compound; symmetry; system; functional; remark; result
NaCaVO4; Cmcm; substitutional W impurity at the vanadium site (W_V), sublattice concentration 1/4; r2SCAN; -; "calculated widest DOS gap near the Fermi level EF 3.771 eV; calculated energy gap between occupied and unoccupied states 0.000 eV"
Au3Sb2; Ibam; substitutional As impurity at the Sb site (AsSb), sublattice concentration 1/12; r2SCAN; -; "a 6.527 Å; b 11.38 Å; unit-cell edge length c 6.026 Å; average nearest-neighbor distance at the 7-coordinate dopant site 2.771 Å; volume change per atom -0.694 %"
NbVP; P31m; -; r2SCAN+rVV10; -; density of electronic states g(E) within roughly 0.4 eV on either side of the Fermi level 0.597 states/eV per atom
ordered Mg0.2Cd0.8Se0.4Te0.6; R3m; -; PBEsol; -; elastic Debye temperature θD 170.4 K
ZrVS2Se2; P2/m; -; r2SCAN+D3(BJ); -; "a 5.953 Å; b 3.533 Å; unit-cell edge length c 6.118 Å; calculated density 4.701 g/cm3; mean nearest-neighbor separation 2.477 Å; cell angle beta (conventional cell) 90.86 degrees"
CuAl2-type FeGe2; -; substitutional As impurity at the Ge site (AsGe), sublattice concentration 1/16; r2SCAN; -; "density of electronic states g(E) within roughly 0.4 eV on either side of the Fermi level 0.413 states/eV per atom; spin polarization near EF -6.20 %; total magnetization of the cell 13.93 μB; maximum site-projected spin moment 2.103 μB"
PtPd9Sn2; P4/mmm; Sb substituting for Sn, 1 in 8; PBEsol; -; density of electronic states g(E) within roughly 0.4 eV on either side of the Fermi level 0.902 states/eV per atom
SrNiCu2(11-20); R3m; film 4.1 angstroms in thickness; PET-OMat-S (machine-learned potential); -; surface energy per unit area 1.04 J/m²
ordered Ba0.75Ca0.25(1 1 0); P4/mmm; film 6.8 angstroms in thickness; r2SCAN; -; density of electronic states g(E) within roughly 0.2 eV on either side of the Fermi level 1.474 states/eV per atom
SrCa2Al; P4/mmm; -; LDA; -; cell volume per atom 32.7 Å3/atom
HfCoAs(0 1 0); Pnma; film 9.4 angstroms in thickness; HSE06; -; calculated band-gap energy 0.00 eV
Ti5Si3; P6_3/mcm; substitutional Cu impurity at the Ti site (CuTi) (15-fold site), sublattice concentration 1/20; PBEsol; -; density of electronic states g(E) within roughly 0.4 eV on either side of the Fermi level 0.696 states/eV per atom
ordered Mg0.4Cd0.2Zn0.4Te; I-4m2; substitutional Bi impurity at the Mg site (BiMg), sublattice concentration 1/6; BEEF-vdW; doubtful: the cells may differ in a second way, such as a distortion that only some of them made, so their differences needn't come from the stated change; "calculated widest DOS gap near the Fermi level EF 0.921 eV; calculated energy gap between occupied and unoccupied states 0.054 eV"
LaYSeS(11-20); R3m; film 4.0 angstroms in thickness; r2SCAN; -; workfunction 2.56 eV
AgCuAu2Sn2; Cmme; -; HISS; -; density of electronic states g(E) within roughly 0.4 eV on either side of the Fermi level 0.261 states/eV per atom
LaAgF4; P4/mmm; -; r2SCAN+D3(BJ); -; cell volume per atom 15.8 Å3/atom